r2SCAN gives F₆RuTlZn (Imma) a nearest neighbours (Zn–F) of 1.96 Å, a nearest neighbours (Ru–F) of 1.97 Å and a nearest neighbours (Tl–F) of 2.82 Å.
r2SCAN+rVV10 predicts that CCa₂Lu₂Sb₂ (I4/mmm) has a nearest neighbours (Lu–C) of 2.35 Å, a nearest neighbours (Ca–C) of 2.59 Å and a nearest neighbours (Lu–Sb) of 3.18 Å.
r2SCAN predicts that Mn₄PtTa (F4̄3m) has a nearest neighbours (Mn–Mn) of 2.41 Å, a nearest neighbours (Mn–Pt) of 2.86 Å and a nearest neighbours (Ta–Mn) of 2.86 Å.
r2SCAN+rVV10 gives KZnGaBr4 (P21/m) a nearest neighbours (Zn–Br) of 2.38 Å, a nearest neighbours (Ga–Br) of 3.06 Å and a nearest neighbours (K–Br) of 3.22 Å.
r2SCAN+rVV10 predicts that Cl₃Cs₄F (Cmmm) has a nearest neighbours (Cs–F) of 3.07 Å and a nearest neighbours (Cs–Cl) of 3.35 Å.
r2SCAN predicts that VMnIrZn (F-43m) has a nearest neighbours (Mn–Zn) of 2.61 Å, a nearest neighbours (V–Ir) of 2.61 Å and a nearest neighbours (V–Mn) of 2.61 Å.
r2SCAN+rVV10 predicts that Ba2CdSbP (P21/m) has a nearest neighbours (Cd–P) of 2.47 Å, a nearest neighbours (Cd–Sb) of 2.83 Å and a nearest neighbours (Ba–P) of 3.06 Å.
r2SCAN predicts that BrCaO₂Pu (P2₁/m) has a nearest neighbours (Pu–O) of 2.17 Å, a nearest neighbours (Ca–O) of 2.28 Å and a nearest neighbours (Ca–Br) of 3.07 Å.
r2SCAN+rVV10 predicts that IrTeY₂ (R3m) has a nearest neighbours (Y–Ir) of 2.79 Å and a nearest neighbours (Y–Te) of 3.16 Å.
r2SCAN+rVV10 predicts that C₇H₆AgF₃N₄O₃S (P2₁) has a nearest neighbours (Ag–N) of 2.11 Å.
r2SCAN predicts that Ag4In (I4/m) has a nearest neighbours (Ag–Ag) of 2.92 Å and a nearest neighbours (Ag–In) of 2.93 Å.
r2SCAN predicts that Ca₂Ga₃Ni₄Si (P4̄m2) has a nearest neighbours (Ni–Ga) of 2.36 Å, a nearest neighbours (Ni–Si) of 2.36 Å and a nearest neighbours (Ca–Ga) of 3.11 Å.
r2SCAN+U gives CoO₁₂Pu₃Rb₂ (P1̄) a nearest neighbours (Co–O) of 1.83 Å, a nearest neighbours (Pu–O) of 1.83 Å and a nearest neighbours (Rb–O) of 2.92 Å.
r2SCAN gives Al (P4₁32) a nearest neighbours (Al–Al) of 2.63 Å.
r2SCAN predicts that NaLiMgSi (F-43m) has a nearest neighbours (Li–Si) of 2.87 Å, a nearest neighbours (Na–Li) of 2.87 Å and a nearest neighbours (Na–Mg) of 2.87 Å.
r2SCAN+U predicts that Mn₂O₅Sc (Pbam) has a nearest neighbours (Mn–O) of 1.86 Å and a nearest neighbours (Sc–O) of 2.10 Å.
r2SCAN+rVV10 predicts that Bi₂RhY₆ (P6̄2m) has a nearest neighbours (Y–Rh) of 2.88 Å and a nearest neighbours (Y–Bi) of 3.26 Å.
r2SCAN gives Ca₂CuGe₄Pd₃ (P4̄m2) a nearest neighbours (Pd–Ge) of 2.47 Å, a nearest neighbours (Cu–Ge) of 2.48 Å and a nearest neighbours (Ca–Pd) of 3.25 Å.
r2SCAN predicts that NaTl2PuF6 (C2/m) has a nearest neighbours (Pu–F) of 2.26 Å, a nearest neighbours (Na–F) of 2.28 Å and a nearest neighbours (Tl–F) of 2.71 Å.
r2SCAN gives BaMgAg4In2 (R-3m) a nearest neighbours (Mg–Ag) of 2.71 Å, a nearest neighbours (Ag–In) of 2.78 Å and a nearest neighbours (Ba–Ag) of 3.51 Å.
r2SCAN gives EuGaO₆Te (P3̄1c) a nearest neighbours (Te–O) of 1.93 Å, a nearest neighbours (Ga–O) of 1.98 Å and a nearest neighbours (Eu–O) of 2.36 Å.
r2SCAN gives Ba2ZrTaS6 (R-3m) a nearest neighbours (Ta–S) of 2.42 Å, a nearest neighbours (Zr–S) of 2.52 Å and a nearest neighbours (Ba–S) of 3.42 Å.
r2SCAN+U+rVV10 predicts that Br₅CuRbTl₂ (I4cm) has a nearest neighbours (Cu–Br) of 2.37 Å, a nearest neighbours (Tl–Br) of 3.16 Å and a nearest neighbours (Rb–Br) of 3.60 Å.
r2SCAN predicts that Fe₄V (P4₂/m) has a nearest neighbours (Fe–Fe) of 2.47 Å and a nearest neighbours (V–Fe) of 2.47 Å.